Simulation summary

gaseous [CuF]2, name: copper monofluoride dimer by ωB97M-V//ωB97X-D3(BJ) (remark: not checked against measurements) → ionization energy (adiabatic) 8.34 eV, vertical first electron affinity 1.92 eV, electron affinity (adiabatic) 2.09 eV, vertical detachment energy of the anion 2.30 eV
gaseous As(iPr)Cl2, name: dichloro(isopropyl)arsine by PBE0-D3(BJ)//ωB97X-D3(BJ) (remark: not checked against measurements) → ionization energy (adiabatic) 8.88 eV, electron affinity (adiabatic) 1.43 eV, vertical detachment energy of the anion 3.30 eV
gaseous Me2NNH2, name: 1,1-dimethylhydrazine by r²SCAN-D4//ωB97X-D3(BJ) → ionization energy (adiabatic) 6.97 eV
gaseous SiH2F, name: fluorosilyl radical by r²SCAN-D4//ωB97X-D3(BJ) → ionization energy (adiabatic) 8.26 eV
gaseous GaF2(PMe3), name: difluoro(trimethylphosphine)gallium by ωB97M-V//ωB97X-D3(BJ) (remark: not checked against measurements) → ionization energy (adiabatic) 6.17 eV
gaseous CHF2, name: difluoromethyl radical by B2GP-PLYP-D3(BJ)//ωB97X-D3(BJ) → ionization energy (adiabatic) 8.71 eV, electron affinity (adiabatic) 0.60 eV
gaseous SnCl2(OSiH3), name: dichloro(siloxo)tin by ωB97M-V//ωB97X-D3(BJ) (remark: not checked against measurements) → ionization energy (adiabatic) 8.43 eV
gaseous SiH(AsH3), name: (arsine)hydridosilicon by ωB97M-V//ωB97X-D3(BJ) (remark: not checked against measurements) → ionization energy (adiabatic) 6.70 eV
gaseous GaH2Cl, name: chlorodihydridogallium by PBE0-D3(BJ)//ωB97X-D3(BJ) (remark: not checked against measurements) → ionization energy (adiabatic) 10.50 eV, vertical first electron affinity 0.28 eV, electron affinity (adiabatic) 0.76 eV, vertical detachment energy of the anion 1.70 eV
gaseous RuI2(CO), name: carbonyldiiodoruthenium by ωB97M-V//ωB97X-D3(BJ) (remark: not checked against measurements; a ground state's spin is unsure) → ionization energy (adiabatic) 8.71 eV
gaseous SnCl4(py), name: tetrachloro(pyridine)tin by r²SCAN-D4//ωB97X-D3(BJ) (remark: not checked against measurements; DFT may falsely share the charge between the ion's pieces) → IP_ad (cation is a complex of weakly interacting fragments) 9.07 eV
gaseous Rh(SMe2), name: (dimethyl sulfide)rhodium by ωB97M-V//ωB97X-D3(BJ) (remark: not checked against measurements) → ionization energy (adiabatic) 6.17 eV
gaseous AlCl2(thf), name: dichloro(tetrahydrofuran)aluminium by ωB97M-V//ωB97X-D3(BJ) (remark: not checked against measurements) → ionization energy (adiabatic) 5.49 eV
gaseous SiHClBr, name: bromochlorosilyl radical by PBE0-D3(BJ)//ωB97X-D3(BJ) → ionization energy (adiabatic) 7.80 eV
gaseous allyl, name: allyl radical by PBE0-D3(BJ)//ωB97X-D3(BJ) → ionization energy (adiabatic) 8.19 eV
gaseous SI, name: sulfur monoiodide by ωB97M-V//ωB97X-D3(BJ) → ionization energy (adiabatic) 9.06 eV
gaseous S(OEt), name: ethoxosulfur by ωB97M-V//ωB97X-D3(BJ) (remark: not checked against measurements) → ionization energy (adiabatic) 8.66 eV
gaseous AsCl(SH), name: chloro(sulfanyl)arsenic by ωB97M-V//ωB97X-D3(BJ) (remark: not checked against measurements) → ionization energy (adiabatic) 7.95 eV
gaseous AlH2(NEtMe), name: (ethylmethylamido)dihydridoaluminium by CCSD(T)//ωB97X-D3(BJ) (remark: not checked against measurements) → ionization energy (adiabatic) 8.12 eV
gaseous MoO3, name: molybdenum trioxide by PBE0-D3(BJ)//ωB97X-D3(BJ) → ionization energy (adiabatic) 10.93 eV
gaseous BClBr, name: bromochloroboron by CCSD(T)//ωB97X-D3(BJ) → ionization energy (adiabatic) 7.23 eV
gaseous Mn(CO)2, name: dicarbonylmanganese by r²SCAN-D4//ωB97X-D3(BJ) → ionization energy (adiabatic) 7.21 eV
gaseous CoCp(N2), name: (cyclopentadienyl)(dinitrogen)cobalt by ωB97M-V//ωB97X-D3(BJ) (remark: not checked against measurements) → ionization energy (adiabatic) 6.77 eV
gaseous MoO(OtBu), name: (tert-butoxo)oxomolybdenum by ωB97M-V//ωB97X-D3(BJ) (remark: not checked against measurements) → ionization energy (adiabatic) 7.40 eV